Relaxed structures from a DFT study of Mo on Zn's site in MgZnSe2 (P-4m2)

They can include metastable forms and reference structures, such as a clean host or a free molecule. Learned potentials proposed many of the starting structures, and made any amorphous part.

A periodic cell (Mg24MoSe48Zn23, atomic moments summing to 3.3 μB), relaxed in r2SCAN+rVV10:
96
Lattice="0 8.1612 11.6317 8.1612 -12.2419 0 8.1612 12.2419 0" pbc="T T T"
Mg 8.133 -8.157 0.029
Mg 4.098 -0.002 0.041
Mg 4.111 4.086 0.035
Mg 8.144 12.239 0.035
Se 8.144 -6.087 1.513
Se 4.097 -2.078 1.513
Se 8.17 -2.033 1.503
Se 12.251 -2.033 1.506
Se 8.224 2.046 1.494
Se 12.189 2.044 1.5
Se 8.16 6.112 1.511
Se 12.233 6.112 1.513
Se 4.092 6.153 1.517
Se 8.153 10.166 1.512
Se 7.982 -10.201 1.565
Se 4.263 2.041 1.571
Zn 6.105 -6.112 2.899
Zn 10.194 -5.956 2.861
Zn 6.141 -2.052 2.896
Zn 10.211 -1.988 2.88
Mo 2.039 2.041 2.898
Zn 6.278 2.041 2.945
Zn 10.206 2.037 2.921
Zn 6.128 6.128 2.9
Zn 10.194 6.066 2.892
Zn 10.207 10.036 2.86
Zn 6.118 10.197 2.9
Zn 14.138 2.042 2.951
Se 2.035 4.265 4.227
Se 10.205 12.058 4.228
Se 6.127 -4.08 4.291
Se 10.202 -3.987 4.297
Se 6.163 -0.016 4.289
Se 10.21 0.012 4.299
Se 14.257 -0.013 4.295
Se 6.147 4.094 4.294
Se 10.198 4.059 4.302
Se 14.251 4.095 4.295
Se 10.2 8.071 4.299
Se 6.117 8.163 4.288
Mg 8.161 -8.137 5.774
Mg 8.163 -4.072 5.825
Mg 4.087 -0.019 5.76
Mg 8.182 -0.02 5.839
Mg 12.235 -0.021 5.842
Mg 4.072 4.106 5.766
Mg 8.168 4.08 5.84
Mg 12.226 4.079 5.84
Mg 4.08 8.171 5.819
Mg 8.155 8.158 5.815
Mg 12.246 8.156 5.815
Mg 8.167 12.22 5.769
Se 8.172 -6.119 7.341
Se 4.072 2.042 7.269
Se 4.064 6.126 7.332
Se 8.16 6.125 7.346
Se 12.244 6.124 7.348
Se 8.156 10.205 7.332
Se 12.251 10.207 7.325
Se 8.175 14.283 7.276
Se 8.18 -2.05 7.371
Se 8.176 2.027 7.351
Se 12.236 2.026 7.354
Se 4.075 10.191 7.372
Zn 6.121 -2.041 8.721
Zn 6.104 2.034 8.683
Zn 2.041 6.133 8.74
Zn 6.106 6.129 8.703
Zn 10.202 6.123 8.72
Zn 14.291 6.124 8.716
Zn 6.126 10.197 8.733
Zn 10.206 10.209 8.699
Zn 6.142 14.275 8.69
Zn 10.207 14.285 8.669
Zn 10.209 -2.049 8.769
Zn 10.205 2.015 8.755
Se 6.119 0.007 10.088
Se 2.04 4.066 10.081
Se 6.108 4.075 10.065
Se 10.203 4.08 10.102
Se 14.293 4.071 10.075
Se 6.11 8.154 10.105
Se 10.204 8.17 10.085
Se 14.292 8.161 10.103
Se 6.126 12.25 10.095
Se 10.207 12.258 10.067
Se 10.206 -0.019 10.166
Se 2.043 8.16 10.159
Mg 4.082 4.06 11.6
Mg 8.142 4.095 11.597
Mg 12.258 4.093 11.605
Mg 8.164 8.163 11.608
Mg 12.24 8.164 11.612
Mg 8.176 12.249 11.604
Mg 12.236 12.246 11.606
Mg 8.161 16.304 11.604

A periodic cell (Mg24MoSe48Zn23, charge -1, atomic moments summing to 3.8 μB), relaxed in r2SCAN+rVV10:
96
Lattice="0 8.1612 11.6317 8.1612 -12.2419 0 8.1612 12.2419 0" pbc="T T T"
Mg 8.18 -8.173 0.039
Mg 4.069 -4.082 0.01
Mg 8.144 -4.076 0.015
Mg 12.243 -4.08 0.017
Mg 8.128 0.01 0.007
Mg 12.242 0.006 0.008
Mg 4.061 4.079 0.036
Mg 8.156 8.16 0.012
Mg 8.175 12.248 0.045
Mg 4.028 0.02 0.059
Se 7.784 -10.202 1.45
Se 8.147 -6.107 1.539
Se 4.08 -2.057 1.543
Se 8.162 -2.028 1.536
Se 12.242 -2.032 1.536
Se 8.231 2.049 1.526
Se 12.169 2.046 1.527
Se 4.462 2.054 1.451
Se 4.075 6.137 1.543
Se 8.154 6.112 1.533
Se 12.224 6.11 1.532
Se 8.161 10.183 1.545
Mo 2.043 2.037 2.37
Zn 6.104 -6.129 2.915
Zn 10.187 -6.121 2.942
Zn 6.12 -2.036 2.921
Zn 10.203 -2.023 2.921
Zn 10.2 2.043 2.945
Zn 6.112 6.114 2.919
Zn 10.188 6.105 2.922
Zn 6.124 10.204 2.921
Zn 6.289 2.042 3
Zn 14.115 2.036 2.996
Zn 10.206 10.204 2.95
Se 2.027 4.078 4.239
Se 6.11 -4.085 4.302
Se 10.194 -4.053 4.303
Se 2.047 0.002 4.252
Se 6.147 -0.017 4.335
Se 10.207 0.006 4.324
Se 14.265 -0.02 4.335
Se 6.131 4.1 4.335
Se 10.186 4.079 4.323
Se 14.247 4.097 4.332
Se 10.191 8.132 4.307
Se 6.115 8.158 4.304
Mg 8.153 -4.088 5.828
Mg 4.046 -0.003 5.788
Mg 0.029 4.083 5.776
Mg 4.023 4.079 5.775
Mg 4.07 8.155 5.827
Mg 8.155 8.171 5.833
Mg 12.23 8.169 5.832
Mg 8.208 12.24 5.787
Mg 8.172 -0.017 5.863
Mg 12.241 -0.019 5.862
Mg 8.153 4.103 5.86
Mg 12.219 4.1 5.855
Se 8.145 -6.137 7.343
Se 4.074 2.046 7.321
Se 4.075 6.105 7.339
Se 8.168 14.289 7.32
Se 8.155 -2.059 7.373
Se 8.161 2.047 7.357
Se 12.241 2.046 7.356
Se 8.152 6.138 7.372
Se 12.221 6.134 7.371
Se 4.079 10.182 7.373
Se 8.149 10.213 7.353
Se 12.246 10.21 7.354
Zn 10.199 -2.056 8.748
Zn 6.1 2.039 8.719
Zn 10.201 2.038 8.741
Zn 2.033 6.117 8.714
Zn 6.099 6.13 8.742
Zn 14.276 6.123 8.738
Zn 10.197 10.206 8.717
Zn 6.142 14.284 8.712
Zn 10.201 14.285 8.704
Zn 6.113 -2.041 8.76
Zn 10.185 6.134 8.756
Zn 6.122 10.2 8.761
Se 6.127 0.023 10.108
Se 10.2 -0.002 10.107
Se 2.032 4.076 10.107
Se 6.109 4.079 10.111
Se 10.195 4.082 10.126
Se 14.28 4.075 10.111
Se 2.028 8.14 10.109
Se 6.086 8.146 10.124
Se 14.285 8.143 10.12
Se 10.187 8.175 10.125
Se 6.11 12.267 10.104
Se 10.198 12.252 10.1
Mg 8.15 12.241 11.626
Mg 12.245 12.238 11.627

A periodic cell (Mg24MoSe48Zn23, charge +1, atomic moments summing to 2.5 μB), relaxed in r2SCAN+rVV10:
96
Lattice="0 8.1612 11.6317 8.1612 -12.2419 0 8.1612 12.2419 0" pbc="T T T"
Se 8.143 -6.126 1.522
Se 4.096 -2.035 1.526
Se 8.163 -2.045 1.521
Se 12.238 -2.042 1.521
Se 8.21 2.04 1.502
Se 12.187 2.04 1.503
Se 4.095 6.121 1.521
Se 8.163 6.127 1.524
Se 12.236 6.127 1.524
Se 8.143 10.206 1.522
Se 7.976 -10.208 1.569
Se 4.253 2.043 1.575
Zn 10.199 -6.049 2.839
Mo 2.032 2.046 2.775
Zn 10.2 10.137 2.84
Zn 6.1 -6.113 2.909
Zn 6.14 -2.052 2.911
Zn 10.2 -2.038 2.9
Zn 10.199 2.039 2.93
Zn 6.136 6.13 2.906
Zn 10.2 6.118 2.904
Zn 6.103 10.191 2.908
Zn 6.303 2.041 2.989
Zn 14.093 2.035 2.99
Se 2.031 0.008 4.247
Se 6.121 -4.083 4.292
Se 10.199 -4.087 4.287
Se 6.148 -0.014 4.299
Se 10.199 -0.008 4.294
Se 14.249 -0.017 4.302
Se 2.04 4.081 4.25
Se 6.147 4.095 4.3
Se 10.199 4.085 4.295
Se 14.254 4.09 4.299
Se 6.115 8.161 4.289
Se 10.196 8.171 4.285
Mg 8.157 -4.083 5.818
Mg 4.113 0.017 5.808
Mg 8.18 -0.013 5.843
Mg 12.215 -0.015 5.845
Mg 4.117 4.079 5.818
Mg 8.18 4.083 5.844
Mg 12.219 4.079 5.843
Mg 16.283 4.075 5.819
Mg 4.079 8.161 5.816
Mg 8.153 8.159 5.812
Mg 12.24 8.159 5.811
Mg 8.116 12.253 5.818
Se 8.175 -6.125 7.336
Se 4.075 2.045 7.327
Se 4.064 6.12 7.335
Se 8.163 6.129 7.344
Se 12.237 6.127 7.342
Se 8.164 10.209 7.321
Se 12.231 10.215 7.312
Se 8.162 14.286 7.33
Se 8.171 -2.055 7.355
Se 8.169 2.03 7.355
Se 12.233 2.029 7.357
Se 4.068 10.187 7.358
Zn 6.111 -2.036 8.698
Zn 10.2 -2.049 8.744
Zn 6.121 2.043 8.714
Zn 10.2 2.031 8.749
Zn 2.04 6.121 8.739
Zn 6.117 6.117 8.707
Zn 10.201 6.12 8.724
Zn 14.283 6.116 8.706
Zn 6.123 10.201 8.708
Zn 10.2 10.208 8.707
Zn 6.117 14.284 8.72
Zn 10.201 14.29 8.715
Se 6.099 -0.005 10.091
Se 10.201 -0.022 10.149
Se 2.038 4.08 10.105
Se 6.111 4.081 10.093
Se 10.198 4.078 10.111
Se 14.285 4.082 10.095
Se 2.039 8.165 10.144
Se 6.128 8.163 10.091
Se 10.2 8.169 10.085
Se 14.265 8.167 10.082
Se 6.139 12.237 10.095
Se 10.2 12.25 10.082
Mg 8.122 0.018 11.611
Mg 4.08 4.079 11.622
Mg 8.15 4.085 11.617
Mg 12.245 4.089 11.618
Mg 4.111 8.144 11.616
Mg 16.282 8.137 11.606
Mg 8.17 8.151 11.619
Mg 12.227 8.152 11.618
Mg 4.115 12.265 11.615
Mg 8.177 12.254 11.624
Mg 12.224 12.254 11.624
Mg 8.156 16.319 11.621

A periodic cell (Mg12MoSe24Zn11, charge +3, net moment 1 μB), relaxed in HSE06:
48
Lattice="-4.0806 -8.1612 -5.8158 4.0806 -8.1612 5.8158 -8.1612 4.0806 5.8158" pbc="T T T"
Mo -2.048 -6.117 -2.91
Zn -6.292 -6.114 -2.747
Se -2.041 -8.131 -1.655
Se -2.056 -4.113 -1.636
Se -2.046 -12.25 -1.522
Se -6.106 -8.187 -1.527
Se -6.094 -4.035 -1.505
Mg -8.177 -4.142 -0.076
Mg -4.165 -8.143 0.07
Mg -4.159 -4.112 0.104
Se -4.05 -10.199 1.493
Se -0.033 -10.218 1.509
Se -8.13 -6.103 1.501
Se -4.077 -2.037 1.519
Se -0.043 -2.033 1.498
Se 0.043 -14.279 1.619
Se -4.046 -6.135 1.556
Se -0.019 -6.13 1.555
Se -8.209 -2.025 1.643
Zn -10.199 -6.313 2.731
Zn -6.118 -10.193 2.821
Zn -2.068 -10.163 2.909
Zn -6.1 -6.139 2.9
Zn -2.059 -2.081 2.93
Zn -2.032 -6.128 2.971
Zn -5.937 -2.039 3.08
Se -6.095 -12.206 4.242
Se -6.111 -8.188 4.249
Se -2.026 -8.18 4.326
Se 2.037 -8.148 4.309
Se -6.137 -4.114 4.299
Se -2.047 -4.086 4.305
Se -6.125 0.041 4.297
Mg -8.129 -8.075 5.71
Mg -4.099 -8.059 5.728
Mg 0.001 -8.152 5.835
Mg -4.074 -4.077 5.815
Mg -0.014 -4.067 5.804
Mg -4.07 -0.008 5.814
Mg -8.09 -4.058 5.883
Mg -8.082 -0.038 5.88
Se -4.052 -6.128 7.339
Se 0.032 -6.104 7.325
Se -4.094 -2.04 7.317
Zn -6.118 -5.93 8.568
Zn -2 -6.096 8.703
Zn -6.102 -2.04 8.705
Mg -4.034 -4.171 11.523

A periodic cell (Mg12MoSe24Zn11, charge +2, net moment 2 μB), relaxed in HSE06:
48
Lattice="-4.0806 -8.1612 -5.8158 4.0806 -8.1612 5.8158 -8.1612 4.0806 5.8158" pbc="T T T"
Mo -2.047 -6.121 -2.902
Zn -6.233 -6.117 -2.806
Se -2.051 -8.155 -1.571
Se -2.049 -4.088 -1.564
Se -2.044 -12.247 -1.511
Se -6.122 -8.179 -1.527
Se -6.116 -4.052 -1.512
Mg -4.149 -8.152 0.046
Mg -8.179 -4.13 -0.039
Mg -4.141 -4.104 0.059
Se -4.069 -10.199 1.508
Se -0.025 -10.203 1.517
Se -8.144 -6.118 1.515
Se -4.066 -6.13 1.539
Se -0.01 -6.127 1.545
Se -4.087 -2.041 1.513
Se -0.032 -2.042 1.51
Se 0.017 -14.279 1.553
Se -8.186 -2.032 1.566
Zn -10.204 -6.249 2.796
Zn -6.122 -10.195 2.866
Zn -2.065 -10.173 2.911
Zn -6.108 -6.132 2.907
Zn -2.041 -6.125 2.944
Zn -2.061 -2.068 2.922
Zn -6.006 -2.04 3.019
Se -6.108 -12.223 4.268
Se -6.115 -8.174 4.274
Se -2.04 -8.169 4.316
Se 2.037 -8.155 4.312
Se -6.126 -4.1 4.3
Se -2.047 -4.085 4.3
Se -6.121 0.024 4.295
Mg -0.007 -8.156 5.826
Mg -8.139 -8.098 5.758
Mg -4.096 -8.092 5.772
Mg -4.075 -4.072 5.818
Mg -0.014 -4.067 5.81
Mg -4.078 -0.01 5.821
Mg -8.131 4.02 5.758
Mg -8.111 -4.062 5.856
Mg -8.105 -0.028 5.857
Se -4.06 -6.117 7.341
Se 0.019 -6.109 7.324
Se -4.089 -2.04 7.332
Zn -6.118 -5.995 8.622
Zn -2.013 -6.105 8.713
Zn -6.11 -2.042 8.716

A periodic cell (Mg12MoSe24Zn11, charge +1, net moment 3 μB), relaxed in HSE06:
48
Lattice="-4.0806 -8.1612 -5.8158 4.0806 -8.1612 5.8158 -8.1612 4.0806 5.8158" pbc="T T T"
Zn -6.311 -6.125 -2.83
Se -2.055 -8.146 -1.581
Se -2.041 -4.096 -1.582
Se -2.057 -12.242 -1.526
Se -6.142 -8.183 -1.521
Se -6.14 -4.06 -1.52
Mg -0.022 -12.231 -0.019
Mg -8.147 -8.165 0.04
Mg -4.119 -8.149 -0.002
Mg -8.145 -4.079 0.024
Mg -4.107 -4.116 -0.007
Se -4.091 -10.188 1.509
Se -0.038 -10.192 1.489
Se -8.123 -6.113 1.541
Se -4.071 -6.131 1.522
Se -0.007 -6.128 1.509
Se -4.003 -2.058 1.481
Se 0.008 -2.055 1.489
Se -0.188 -14.286 1.561
Se -7.988 -2.02 1.595
Zn -10.192 -6.185 2.84
Mo -10.214 -2.04 2.763
Zn -6.114 -10.195 2.92
Zn -2.065 -10.185 2.897
Zn -6.088 -6.136 2.939
Zn -2.034 -6.121 2.909
Zn -2.005 -2.061 2.908
Zn -5.922 -2.039 2.984
Se -6.117 -12.212 4.344
Se -6.11 -8.175 4.337
Se -2.039 -8.162 4.29
Se 2.015 -8.161 4.292
Se -6.083 -4.09 4.311
Se -2.037 -4.086 4.29
Se -6.086 0.012 4.314
Mg -0.017 -8.154 5.822
Mg 4.051 -8.178 5.798
Mg -4.05 -8.131 5.82
Mg -8.136 -4.061 5.791
Mg -4.052 -4.075 5.837
Mg -0.015 -4.069 5.817
Mg -8.131 -0.029 5.8
Se -0.084 -6.109 7.331
Se -4.087 -6.114 7.357
Se -4.074 -2.043 7.361
Zn -6.154 -6.054 8.654
Zn -6.126 -2.042 8.711
Zn -2.072 -6.095 8.768

A periodic cell (Mg12MoSe24Zn11, net moment 4 μB), relaxed in HSE06:
48
Lattice="-4.0806 -8.1612 -5.8158 4.0806 -8.1612 5.8158 -8.1612 4.0806 5.8158" pbc="T T T"
Mg -4.078 -8.136 -5.775
Zn -6.254 -6.114 -2.855
Se -2.011 -8.334 -1.594
Se -2.03 -3.916 -1.597
Se -2.004 -12.303 -1.514
Se -6.09 -8.184 -1.532
Se -6.132 -4.06 -1.507
Mg -4.049 -12.24 0.001
Mg -8.097 -8.178 0.016
Mg -4.032 -8.182 -0.043
Mg -4.05 -4.079 -0.048
Mg -8.123 -4.062 0.073
Se 0.027 -6.132 1.447
Se -4.071 -10.197 1.518
Se -0.007 -10.168 1.491
Se -8.068 -6.146 1.527
Se -4.02 -6.131 1.471
Se 0.071 -2.073 1.474
Se -3.955 -2.045 1.484
Se -0.163 -14.266 1.573
Se -7.931 -2.022 1.585
Zn -10.137 -6.269 2.847
Zn -6.086 -10.197 2.943
Zn -2.033 -10.19 2.903
Zn -6.027 -6.144 2.915
Zn -1.988 -6.129 2.87
Zn -1.936 -2.053 2.884
Mo -10.171 -2.043 2.874
Zn -5.903 -2.037 2.95
Se -6.068 -8.166 4.344
Se -2.02 -8.148 4.286
Se 2.055 -8.098 4.309
Se -6.028 -4.097 4.294
Se -1.979 -4.092 4.264
Se -6.053 0.008 4.316
Se -6.094 -12.211 4.369
Mg -8.128 -4.089 5.731
Mg -8.153 -0.007 5.74
Mg -8.134 -8.165 5.843
Mg 0.009 -8.143 5.818
Mg -3.994 -4.076 5.813
Mg -4.021 -8.151 5.867
Se -0.07 -6.108 7.345
Se -4.03 -2.05 7.348
Se -4.059 -6.087 7.352
Zn -6.131 -5.972 8.67
Zn -6.105 -2.044 8.678
Zn -2.06 -6.089 8.784

A periodic cell (Mg12MoSe24Zn11, charge -1, net moment 5 μB), relaxed in HSE06 with forces of up to 0.18 eV/Å left:
48
Lattice="-4.0806 -8.1612 -5.8158 4.0806 -8.1612 5.8158 -8.1612 4.0806 5.8158" pbc="T T T"
Mg -4.068 -8.145 -5.762
Zn -1.996 -10.19 -2.843
Zn -6.285 -6.124 -2.825
Se -1.997 -12.249 -1.506
Se -6.112 -8.18 -1.469
Se -2.01 -8.143 -1.545
Se -6.175 -4.085 -1.473
Se -2.046 -4.104 -1.547
Mg -4.029 -12.258 0.022
Mg -4.009 -8.16 -0.021
Mg -0.013 -8.171 -0.018
Mg -4.058 -4.075 -0.036
Mg -0.047 -4.082 -0.02
Mg -8.139 -8.154 0.061
Mg -8.223 -4.04 0.084
Se -0.336 -14.282 1.466
Se -4.083 -10.201 1.526
Se -0.014 -10.194 1.535
Se -4.046 -6.113 1.51
Se 0.031 -6.124 1.507
Se -3.948 -2.051 1.539
Se 0.083 -2.056 1.525
Se -7.794 -2.018 1.481
Se -8.124 -6.112 1.559
Mo -10.189 -2.044 2.413
Zn -6.113 -10.208 2.924
Zn -2.05 -10.215 2.934
Zn -6.069 -6.111 2.911
Zn -2.002 -6.126 2.899
Zn 2.043 -6.129 2.941
Zn -1.927 -2.038 2.92
Zn 1.993 -10.218 2.971
Zn -5.917 -2.037 3
Se -6.138 -12.24 4.315
Se -6.106 -8.16 4.297
Se 2.044 -8.164 4.313
Se -2.048 -8.148 4.298
Se -6.067 -4.097 4.343
Se -1.993 -4.089 4.311
Se -6.096 0.008 4.363
Mg -0.002 -8.172 5.83
Mg -4.026 -4.103 5.849
Mg -8.112 -8.178 5.87
Mg -4.098 -8.176 5.86
Se -4.136 -6.127 7.368
Se -0.117 -6.135 7.36
Se -4.075 -2.055 7.359
Zn -2.122 -6.135 8.759

A periodic cell (Mg12MoSe24Zn11, charge +4), relaxed in HSE06:
48
Lattice="-4.0806 -8.1612 -5.8158 4.0806 -8.1612 5.8158 -8.1612 4.0806 5.8158" pbc="T T T"
Mo -2.052 -6.123 -2.9
Zn -6.404 -6.113 -2.698
Se -2.037 -8.079 -1.64
Se -2.064 -4.188 -1.614
Se -2.052 -12.263 -1.499
Se -6.113 -8.191 -1.546
Se -6.095 -4.033 -1.52
Mg -8.178 -4.177 -0.099
Mg -8.153 -8.165 -0.005
Mg -4.215 -8.144 0.09
Mg -4.22 -4.127 0.142
Se -4.056 -10.2 1.488
Se -0.04 -10.22 1.537
Se -8.13 -6.099 1.512
Se -4.067 -2.038 1.511
Se -0.042 -2.043 1.516
Se 0.113 -14.291 1.612
Se -4.041 -6.148 1.568
Se -0.022 -6.134 1.577
Se -8.283 -2.013 1.637
Zn -10.197 -6.418 2.689
Zn -6.127 -10.191 2.799
Zn -2.095 -10.147 2.912
Zn -6.096 -6.15 2.903
Zn -2.067 -2.102 2.938
Zn -2.032 -6.132 2.988
Zn -5.827 -2.036 3.149
Se -6.089 -12.193 4.232
Se -6.113 -8.2 4.244
Se -2.028 -8.184 4.334
Se 2.038 -8.126 4.336
Se -6.148 -4.119 4.291
Se -2.065 -4.092 4.313
Se -6.132 0.053 4.287
Mg -8.124 -8.023 5.69
Mg -4.104 -8.001 5.699
Mg -8.098 3.929 5.681
Mg -0.009 -8.154 5.838
Mg -4.085 -4.076 5.822
Mg -0.034 -4.059 5.802
Mg -8.053 -4.057 5.92
Mg -8.043 -0.052 5.913
Se 0.012 -6.101 7.308
Se -4.106 -2.032 7.309
Se -4.066 -6.126 7.361
Zn -6.126 -5.819 8.534
Zn -2.001 -6.081 8.698
Zn -6.094 -2.036 8.711

A periodic cell (Mg12MoSe24Zn11, charge -2, net moment 4 μB), relaxed in HSE06:
48
Lattice="-4.0806 -8.1612 -5.8158 4.0806 -8.1612 5.8158 -8.1612 4.0806 5.8158" pbc="T T T"
Mg -4.097 -8.145 -5.752
Zn -1.962 -10.223 -2.777
Zn -6.35 -6.139 -2.754
Se -1.998 -8.075 -1.624
Se -2.05 -4.076 -1.58
Se -6.231 -4.056 -1.462
Se -1.822 -12.261 -1.413
Se -6.136 -8.216 -1.429
Mg -3.974 -8.157 -0.061
Mg -4.071 -4.031 -0.085
Mg -3.935 -12.291 -0.01
Mg -0.029 -8.182 -0.041
Mg -0.08 -4.099 -0.003
Mg -8.171 -8.149 0.081
Mg -8.326 -3.942 0.06
Se -3.996 -6.073 1.426
Se -0.436 -14.344 1.529
Se -4.071 -10.22 1.462
Se -0.059 -10.189 1.527
Se 0.018 -6.146 1.535
Se -8.188 -6.046 1.473
Se 0.106 -2.073 1.546
Se -7.702 -2.044 1.536
Se -3.939 -2.042 1.542
Mo -10.19 -1.897 2.194
Zn -6.078 -6.014 2.721
Zn -6.138 -10.183 2.813
Zn -2.082 -10.164 2.948
Zn 1.967 -10.179 2.93
Zn -2.026 -6.2 2.939
Zn -1.915 -2.052 2.92
Zn 2.043 -6.091 2.986
Zn -5.869 -2.035 3.069
Se -6.132 -8.062 3.998
Se -6.206 -12.2 4.252
Se 1.982 -8.151 4.342
Se -6.053 -4.128 4.333
Se -1.941 -4.115 4.304
Se -2.235 -8.164 4.393
Se -6.118 0.037 4.377
Mg -0.112 -8.176 5.814
Mg -3.999 -4.148 5.813
Mg -7.673 -8.304 6.049
Mg -4.565 -8.304 6.006
Se -4.157 -6.136 7.347
Se -4.133 -2.091 7.301
Se -0.134 -6.142 7.361
Zn -2.157 -6.119 8.731

A periodic cell (Mg12MoSe24Zn11, charge -4, net moment 4 μB), relaxed in HSE06:
48
Lattice="-4.0806 -8.1612 -5.8158 4.0806 -8.1612 5.8158 -8.1612 4.0806 5.8158" pbc="T T T"
Mo -2.597 -6.234 -2.651
Zn -5.158 -6.102 -2.072
Se -2.014 -12.278 -1.546
Se -6.227 -8.332 -1.49
Se -1.929 -3.932 -1.52
Se -1.926 -8.417 -1.361
Se -6.271 -3.914 -1.414
Mg -4.09 -8.006 -0.154
Mg -4.036 -4.233 -0.169
Mg -4.021 -12.333 0.076
Mg -8.333 -4.061 0.06
Se -0.357 -14.277 1.286
Se -4.133 -10.154 1.414
Se -3.89 -2.242 1.441
Se -0.012 -10.25 1.514
Se -8.047 -6.16 1.53
Se 0.035 -6.111 1.47
Se 0.105 -1.99 1.539
Se -4.085 -6.122 1.565
Se -8.637 -2.164 1.616
Zn -6.214 -1.049 2.005
Zn -2.122 -10.2 2.824
Zn -6.085 -10.209 2.925
Zn 2.013 -10.107 2.923
Zn -10.091 -6.172 2.883
Zn -2.017 -6.105 2.853
Zn -1.981 -2.137 2.86
Zn 2.03 -6.184 2.951
Zn -6.05 -6.088 3.057
Se -2.061 -8.145 4.133
Se -6.2 -12.297 4.212
Se -6.085 -3.982 4.219
Se -5.987 -8.19 4.345
Se -1.958 -4.134 4.325
Se 1.856 -8.15 4.368
Se -6.116 0.072 4.368
Mg 4.017 -8.162 5.748
Mg -4.104 -4.08 5.726
Mg -8.081 -8.176 5.766
Mg -7.995 -4.124 5.811
Mg -4.118 -0.043 5.849
Mg -8.128 0.063 5.825
Mg -3.865 -8.308 5.999
Mg -0.309 -8.202 6.026
Se -4.175 -6.071 7.282
Se 0.081 -6.123 7.417
Se -4.092 -2.089 7.365
Zn -2.037 -6.215 8.546

A periodic cell (Mg12MoSe24Zn11, charge -3, net moment 3 μB), relaxed in HSE06:
48
Lattice="-4.0806 -8.1612 -5.8158 4.0806 -8.1612 5.8158 -8.1612 4.0806 5.8158" pbc="T T T"
Zn -4.834 -6.115 -2.157
Mo -2.131 -6.129 -2.25
Se -2.168 -8.626 -1.64
Se -6.134 -8.247 -1.607
Se -2.154 -3.636 -1.638
Se -2.048 -12.252 -1.46
Se -6.178 -4.011 -1.54
Mg -0.262 -7.659 -0.311
Mg -4.053 -7.971 -0.121
Mg -4.049 -4.254 -0.121
Mg -8.176 -4.025 0.023
Mg 0.017 -0.09 0.03
Mg -4.098 -12.248 0.097
Mg -0.027 -12.161 0.081
Se -0.123 -9.925 1.32
Se -0.05 -2.326 1.266
Se 0.164 -14.298 1.367
Se -8.127 -6.166 1.444
Se -4.106 -10.09 1.491
Se -4.075 -2.137 1.459
Se -4.06 -6.109 1.673
Se 0.035 -6.121 1.743
Se -8.265 -2.07 1.663
Zn -10.3 -6.401 2.652
Zn -1.985 -2.085 2.786
Zn -6.111 -2.046 2.833
Zn -6.104 -10.191 2.904
Zn -2.04 -10.158 2.869
Zn -6.146 -6.111 2.965
Zn 2.083 -6.118 3.047
Zn -2.022 -6.129 3.063
Se -6.155 -0.009 4.248
Se -6.131 -12.257 4.272
Se -6.158 -8.158 4.332
Se -6.17 -4.052 4.305
Se -2.032 -4.028 4.34
Se -2.082 -8.194 4.397
Se 2.033 -8.14 4.358
Mg -8.385 -0.509 5.479
Mg -4.071 -0.023 5.705
Mg -4.112 -4.033 5.785
Mg -4.146 -8.228 5.918
Mg -0.017 -8.137 5.907
Se -4.121 -6.071 7.286
Se -4.101 -2.008 7.348
Se 0.038 -6.115 7.373
Zn -6.275 -5.843 8.497
Zn -2.007 -6.127 8.635

A periodic cell (Mg12MoSe24Zn11, charge +1, net moment 1 μB), relaxed in HSE06 with forces of up to 0.20 eV/Å left:
48
Lattice="-4.0806 -8.1612 -5.8158 4.0806 -8.1612 5.8158 -8.1612 4.0806 5.8158" pbc="T T T"
Zn -6.18 -6.12 -2.861
Mo -2.059 -6.119 -2.911
Se -2.044 -8.159 -1.56
Se -2.043 -4.079 -1.555
Se -2.042 -12.244 -1.524
Se -6.121 -8.17 -1.519
Se -6.12 -4.067 -1.509
Mg -4.11 -8.156 0.023
Mg -8.171 -4.096 -0.013
Mg -4.105 -4.092 0.032
Se -0.016 -14.279 1.539
Se -4.075 -10.201 1.514
Se -0.015 -10.204 1.509
Se -8.148 -6.117 1.515
Se -4.07 -6.126 1.528
Se -0.008 -6.124 1.522
Se -4.074 -2.042 1.52
Se -0.01 -2.036 1.51
Se -8.162 -2.033 1.568
Zn -6.122 -10.201 2.888
Zn -2.05 -10.19 2.909
Zn -10.198 -6.173 2.855
Zn -6.113 -6.126 2.909
Zn -2.036 -6.123 2.925
Zn -2.04 -2.051 2.915
Zn -6.063 -2.038 2.959
Se -6.115 -12.23 4.289
Se -6.114 -8.17 4.287
Se -2.04 -8.166 4.306
Se 2.034 -8.156 4.297
Se -6.12 -4.09 4.299
Se -2.041 -4.082 4.297
Se -6.122 0.012 4.303
Mg -0.003 -8.157 5.825
Mg -8.151 -8.134 5.779
Mg -4.087 -8.132 5.799
Mg -8.137 -4.072 5.83
Mg -4.075 -4.078 5.817
Mg -0.005 -4.078 5.814
Mg -8.138 -0.01 5.836
Mg -4.079 -0.005 5.821
Se -4.075 -6.119 7.337
Se -0.004 -6.115 7.338
Se -4.085 -2.041 7.334
Zn -6.126 -6.065 8.676
Zn -2.038 -6.115 8.725
Zn -6.118 -2.041 8.716
Mg -4.071 -4.105 11.597
